Calculated properties

Q: What does r²SCAN give for ordered Ta₀.₃₇₅Nb₀.₆₂₅N (P3m1) (ε_biax = -3% in the (0001) plane)?
A: The mean density of states in a window of roughly ±0.4 eV centred on EF is 0.066 states/eV per atom, the E_strained − E_unstrained is 52.35 meV per atom and the mean biaxial stress (tension positive) is -26.78 GPa.

Q: What does LDA give for ordered Zr₀.₅Ti₀.₅Si₂ (Pmmn) (ε_biax = +2% in the (010) plane)?
A: The mean density of states in a window of roughly ±0.4 eV centred on EF is 0.280 states/eV per atom, the E_strained − E_unstrained is 9.455 meV per atom and the mean biaxial stress (tension positive) is 4.986 GPa.

Q: What does GGA-PBEsol give for MnFe₂Ni₉ (P3̄m1) (uniaxial ε_[112̄0] = +3%, ε⊥ = 0)?
A: The mean density of states in a window of roughly ±0.4 eV centred on EF is 0.837 states/eV per atom, the spin polarization around the Fermi energy is -36.16 %, the largest atomic spin magnetic moment is 3.150 μ_B, the E_strained − E_unstrained is 10.82 meV per atom and the uniaxial stress (tension positive) is 10.15 GPa.

Q: What does GGA-PBE give for Sr3HfMn2O9 (P4/mmm) (on the lattice of Sr3HfTi2O9) (remark: doubtful)?
A: The mean density of states in a window of roughly ±0.4 eV centred on EF is 0.226 states/eV per atom and the spin polarization around the Fermi energy is 55.59 %.